At the DFT-r2SCAN level, Au1 Ba4 Mg1 (P1̄, No. 2) shows a formation energy from the elements of -0.27 eV atom⁻¹.

At the DFT-r2SCAN level, Nb4 S2 Se2 Ta1 (C2/m, No. 12) shows a formation energy from the elements of -0.89 eV atom⁻¹.

According to DFT-r2SCAN, Ba1 Ga1 In2 Mg1 (I4̄m2, No. 119) has a formation energy from the elements of -0.44 eV atom⁻¹.

At the DFT-r2SCAN level, Au3 Mg5 (I4/mcm, No. 140) shows a formation energy from the elements of -0.54 eV atom⁻¹.

At the DFT-r2SCAN level, Mn1 Ni9 Sc2 (P4/mmm, No. 123) shows a formation energy from the elements of -0.29 eV atom⁻¹.

According to DFT-r2SCAN, Pd4 Sn3 Sr2 Zn1 (P4̄m2, No. 115) has a formation energy from the elements of -0.71 eV atom⁻¹.

At the DFT-r2SCAN level, Eu2 In1 Pd2 (C2/c, No. 15) shows a formation energy from the elements of -0.77 eV atom⁻¹.

According to DFT-r2SCAN, Sn1 Ta1 V2 (Ama2, No. 40) has a formation energy from the elements of -0.09 eV atom⁻¹.

According to r2SCAN+rVV10, C₈H₈N₁₈O₈ (P1̄, No. 2) has a formation energy from the elements of -0.07 eV atom⁻¹.

According to DFT-r2SCAN, Ag2 Al7 Mg3 (R3̄m, No. 166) has a formation energy from the elements of 0.00 eV atom⁻¹.

At the r2SCAN+rVV10 level, CsCmTe₂ (P6₃/mmc, No. 194) shows a formation energy from the elements of -1.58 eV atom⁻¹.

At the DFT-r2SCAN level, Ca3 Pt2 Sb3 (Cmcm, No. 63) shows a formation energy from the elements of -1.06 eV atom⁻¹.